First-principles data

Within vdW-DF2, trigonal ZnSnF<sub>6</sub> (P312) is found to have a mean electron mass of 0.49 electron masses.